Bi2ZnPdO6 (R3) / r2SCAN meta-GGA / spontaneous polarisation 82.7 μC/cm2 / upper limit of the energy barrier to polarisation reversal 73.5 meV atom⁻¹ / potential-well depth of the polar phase (upper limit) 2.5 meV atom⁻¹ / upper limit on the intrinsic ferroelectric switching field Esw 46.4 MV/cm / total-energy difference E(nonpolar reference) − E(polar) 2.5 meV atom⁻¹
Sr6Nb2O11 (P1) / r2SCAN meta-GGA / spontaneous polarisation 9.4 μC/cm2 / upper limit of the energy barrier to polarisation reversal 36.9 meV atom⁻¹ / potential-well depth of the polar phase (upper limit) -0.3 meV atom⁻¹ / upper limit on the intrinsic ferroelectric switching field Esw 167 MV/cm / total-energy difference E(nonpolar reference) − E(polar) -0.3 meV atom⁻¹
F7 Hf1 La1 (P21) / r2SCAN meta-GGA / spontaneous polarisation 0.7 μC/cm2 / upper limit of the energy barrier to polarisation reversal 1.9 meV atom⁻¹ / potential-well depth of the polar phase (upper limit) 1.9 meV atom⁻¹ / total-energy difference E(nonpolar reference) − E(polar) 1.9 meV atom⁻¹
In2 O6 Ti1 Zn1 (R3) / r2SCAN meta-GGA / spontaneous polarisation 109 μC/cm2 / upper limit of the energy barrier to polarisation reversal 101 meV atom⁻¹ / potential-well depth of the polar phase (upper limit) 69.7 meV atom⁻¹ / upper limit on the intrinsic ferroelectric switching field Esw 45.7 MV/cm / total-energy difference E(nonpolar reference) − E(polar) 69.7 meV atom⁻¹
Cd1 Hg1 S2 (Pmn21) / r²SCAN+rVV10 / spontaneous polarisation 52.7 μC/cm2 / upper limit of the energy barrier to polarisation reversal 83.0 meV atom⁻¹ / potential-well depth of the polar phase (upper limit) 83.0 meV atom⁻¹ / upper limit on the intrinsic ferroelectric switching field Esw 18.2 MV/cm / total-energy difference E(nonpolar reference) − E(polar) 83.0 meV atom⁻¹
O9 Pb3 Ti2 Zr1 (Cm) / r2SCAN meta-GGA / spontaneous polarisation 92.9 μC/cm2 / upper limit of the energy barrier to polarisation reversal 22.5 meV atom⁻¹ / potential-well depth of the polar phase (upper limit) 22.5 meV atom⁻¹ / upper limit on the intrinsic ferroelectric switching field Esw 4.7 MV/cm / total-energy difference E(nonpolar reference) − E(polar) 22.5 meV atom⁻¹
F4 Ge1 V1 (Pmn21) / r²SCAN+U / spontaneous polarisation 14.9 μC/cm2 / upper limit of the energy barrier to polarisation reversal 50.8 meV atom⁻¹ / potential-well depth of the polar phase (upper limit) 0.4 meV atom⁻¹ / upper limit on the intrinsic ferroelectric switching field Esw 61.1 MV/cm / total-energy difference E(nonpolar reference) − E(polar) 50.8 meV atom⁻¹
Ag1 Bi2 O6 V1 (R3) / r2SCAN meta-GGA / spontaneous polarisation 117 μC/cm2 / upper limit of the energy barrier to polarisation reversal 69.2 meV atom⁻¹ / potential-well depth of the polar phase (upper limit) 45.0 meV atom⁻¹ / upper limit on the intrinsic ferroelectric switching field Esw 27.0 MV/cm / total-energy difference E(nonpolar reference) − E(polar) 45.0 meV atom⁻¹
Cu1 Ga1 La2 S5 (Cmc21) / r2SCAN meta-GGA / spontaneous polarisation 32.3 μC/cm2 / upper limit of the energy barrier to polarisation reversal 60.2 meV atom⁻¹ / potential-well depth of the polar phase (upper limit) 54.4 meV atom⁻¹ / upper limit on the intrinsic ferroelectric switching field Esw 35.5 MV/cm / total-energy difference E(nonpolar reference) − E(polar) 54.4 meV atom⁻¹
AgInS2 (R3m) / r2SCAN meta-GGA / spontaneous polarisation 17.0 μC/cm2 / upper limit of the energy barrier to polarisation reversal 75.2 meV atom⁻¹ / potential-well depth of the polar phase (upper limit) -16.5 meV atom⁻¹ / upper limit on the intrinsic ferroelectric switching field Esw 111 MV/cm / total-energy difference E(nonpolar reference) − E(polar) -16.5 meV atom⁻¹
Cr1 F4 Sn1 (I41md) / r²SCAN+U / spontaneous polarisation 76.4 μC/cm2 / upper limit of the energy barrier to polarisation reversal 186 meV atom⁻¹
Fe1 Na1 Nd1 O6 W1 (P21) / r²SCAN+U (remark: 4f levels left out) / spontaneous polarisation 16.0 μC/cm2 / upper limit of the energy barrier to polarisation reversal 15.2 meV atom⁻¹